| formula | system | functional | remark | nuclear quadrupole interaction constant C_Q(¹¹⁵In) [MHz] |
|---|---|---|---|---|
| InGaZnO4 with an amorphous structure | In atom (bonded to 4 O; 2.61 Å from the defect) at interstitial H (charge +1; as a hydroxyl; nearest metals In at 2.4 Å, Zn at 2.5 Å, Zn at 2.6 Å, In at 2.6 Å and Ga at 2.7 Å) | HSE06 on r2SCAN geometries | such values missed their lab check, which had only other elements; a learned potential made the glass | -182 |